{"formula": "Fe3Pt", "sg": "#194", "case": "(0001)-oriented surface, 10.6 Å film", "xc": "HSE06", "remark": "doubtful: the cells may be in different spin or electronic states, so their differences needn't come from the stated change", "N(E) within ~0.2 eV of EF [states/eV per atom]": 0.262, "spin polarization near the Fermi level [%]": -11.88, "max. atomic spin moment ms [μ_B]": 3.393}
{"formula": "1T-TiSSe", "case": "isolated sheet, 1 layer", "xc": "r²SCAN", "N(E) within ~0.2 eV of EF [states/eV per atom]": 0.235}
{"formula": "MgGaAs", "sg": "#5", "case": "(0 0 1)-oriented surface, 15.0 Å film", "xc": "HSE06", "N(E) within ~0.2 eV of EF [states/eV per atom]": 0.041}
{"formula": "Y5AuTe4", "sg": "I4/m", "case": "(001) surface, 6.1 Å film", "xc": "rMS-RPBEl", "remark": "doubtful", "N(E) within ~0.2 eV of EF [states/eV per atom]": 0.619}
{"formula": "TaMn2Si", "sg": "#225", "xc": "r²SCAN", "N(E) within ~0.2 eV of EF [states/eV per atom]": 0.641, "average band velocity magnitude at EF [10⁵ m/s]": 2.587, "spin polarization near the Fermi level [%]": -98.73, "max. atomic spin moment ms [μ_B]": 0.650}
{"formula": "ordered W0.75Mo0.25C", "case": "film, in (100) orientation,, about 7 Å thick ({11-20} on the underlying hexagonal axes), with V for the outermost Mo", "xc": "LDA", "remark": "doubtful", "N(E) within ~0.2 eV of EF [states/eV per atom]": 0.508}
{"formula": "La2In", "sg": "#62", "case": "(0 0 1)-oriented surface, 19.5 Å film", "xc": "r²SCAN", "remark": "doubtful: the cells may differ in a second way, such as a distortion that only some of them made, so their differences needn't come from the stated change", "N(E) within ~0.2 eV of EF [states/eV per atom]": 0.964}
{"formula": "Hf2NiSi2", "sg": "#127", "case": "(1 0 0)-oriented surface, 9.2 Å film", "xc": "HISS", "N(E) within ~0.2 eV of EF [states/eV per atom]": 0.335}
{"formula": "Nb5Mo4", "sg": "#164", "case": "(0001)-oriented surface, 8.3 Å film", "xc": "HSE12", "N(E) within ~0.2 eV of EF [states/eV per atom]": 0.597}
{"formula": "MgYAuAg", "case": "film, in (110) orientation,, about 7 Å thick", "xc": "r²SCAN", "N(E) within ~0.2 eV of EF [states/eV per atom]": 0.567}
{"formula": "Pd4Au4Bi", "sg": "#139", "case": "(1 1 0)-oriented surface, 12.3 Å film", "xc": "PBEsol", "N(E) within ~0.2 eV of EF [states/eV per atom]": 0.377}
{"formula": "Ti3Ru", "sg": "Immm", "xc": "r²SCAN", "N(E) within ~0.2 eV of EF [states/eV per atom]": 1.006, "average band velocity magnitude at EF [10⁵ m/s]": 2.734}